In3 Pd1 Sc6 (P21/m) by r2SCAN meta-GGA => magnetization M 0.00 Bohr magnetons per atom
Co3 Zn1 (P4/mmm) by r2SCAN meta-GGA => magnetization M 1.30 Bohr magnetons per atom